formula, symmetry, case, functional, remark, result, experiment
half-Heusler TiPtGe, F-43m, -1.2% biaxial strain in the (110) plane, r²SCAN, -, atomic volume 17.3 Å³ per atom, -
CuFeBr2I2, P1, +1% biaxial strain in the (010) plane, PBEsol, -, net spin moment 0.00 μB/atom, -
Hf3ZrNi4Ga2Sb2, C2, -2.4% uniaxial strain along [001], PBEsol, -, "E_strained − E_unstrained 7.473 meV/atom; uniaxial stress (+ tensile, − compressive) -5.752 GPa", -
ordered Hf₀.₅Ti₀.₅TaO₄, #10, -, MACE-MPA-0 (machine-learned potential), -, atomic volume 11.9 Å³ per atom, -
CaNb₂S₆, #12, -, HSE06, -, atomic volume 24.3 Å³ per atom, -
Ta₄W₃Ru, #69, -, MACE-MPA-0 (machine-learned potential), -, transverse wave speed c_T in a polycrystalline solid 2.589 km/s; elastic-constant Debye temperature T_D 337.0 K, -
Ta₃V₂CN₄, #156, -, r²SCAN, -, K_0 334 GPa, -
GdNdO2, R-3m, -, PBEsol, -, atomic volume 14.6 Å³ per atom, -
Ca₅Ir₃S₁₂, #189, "uniaxial [1-100] strain of +1.6%, laterally clamped", r²SCAN, -, ⟨d_NN⟩ 2.496 Å; shortest Ca–neighbor distance in the first coordination shell 2.767 Å; maximum first-shell bond length around calcium 2.957 Å, -
NaBe₄As₃, #123, -, HSE06, -, formation enthalpy -0.30 eV per atom, -
SiO2, P21, +4.5% shear strain between [100] and [010], DD-PBE0, -, calculated band gap 10.28 eV, unstrained SiO2 (amorphous): band gap 8.9 eV (approximate)
Nb5Co, Cmmm, -, PET-OMat-S (machine-learned potential), -, isotropic shear modulus μ (Hill approximation) 39.79 GPa; isotropic Young's modulus in the Voigt–Reuss–Hill (VRH) scheme 111.1 GPa; ν_H 0.396; polycrystalline longitudinal elastic wave velocity v_l 5.217 km/s; transverse wave speed c_T in a polycrystalline solid 2.163 km/s; elastic-constant Debye temperature T_D 283.2 K, -
Ga3BP4, P-4m2, Pmm2 order, GLLB-SC, -, calculated band gap 1.29 eV, -
La₂CoPtGa₄Al₈, #139, -, PET-OMat-S (machine-learned potential), without LO-TO splitting, maximum zone-center phonon frequency (no LO-TO splitting) 333 cm-1, -
BiOI, -, 2D sheet, LDA, -, ionization potential 6.43 eV, -
ordered Sr₀.₅Ca₀.₅AgO₂, #15, -, r²SCAN, -, directionally averaged hole effective mass (harmonic mean) 0.800 m_e; energy relative to the ordered P-1 structure 2.015 meV/atom, -
Nb₅MoCo₄, #123, -, TM, -, mean density of states in a window of roughly ±0.2 eV centred on E_F 1.128 states/eV per atom, -
Sc3Pd2In4, P-6, -, r²SCAN, -, mean density of states in a window of roughly ±0.2 eV centred on E_F 0.325 states/eV per atom; isotropic shear modulus μ (Hill approximation) 50.40 GPa; isotropic Young's modulus in the Voigt–Reuss–Hill (VRH) scheme 128.0 GPa; elastic stiffness c11 163.3 GPa; elastic stiffness c12 60.55 GPa; elastic stiffness c13 69.81 GPa, -
ordered NaIn₀.₅Ga₀.₅Se₂, #82, -, HSE06, -, m_e* 0.23 m_e, -
B4P3As, I-42m, -2% uniaxial strain along [001], QSGW, -, calculated band gap 1.75 eV, -
CrCo₂, #63, "(001) biaxial strain, ε = -1%", HSE06, -, mean density of states in a window of roughly ±0.2 eV centred on E_F 0.599 states/eV per atom; E_strained − E_unstrained 3.993 meV/atom; average of the two in-plane principal stresses (tension taken as positive) -6.764 GPa, -
TiPd₂, #139, "ε_[100] = +1.5%, uniaxial", WC, -, calculated band gap 0.00 eV, -
Hg₂MgSTe₂, #119, "(110) biaxial strain, ε = -1%", HSE06, -, lattice parameter a 4.490 Å; length of lattice vector c 18.64 Å; D_calc 6.302 g/cm3; ⟨d_NN⟩ 2.694 Å; shortest S–neighbor distance in the first coordination shell 2.620 Å; maximum first-shell bond length around sulfur 2.620 Å, -
GeCO₄, #82, -, r²SCAN, -, absorption edge at α = 10 μm⁻¹ 6.307 eV; reflectance (589 nm) 7.359 %; index of refraction at 589 nm 1.744; extinction coefficient at 589 nm 0.000, -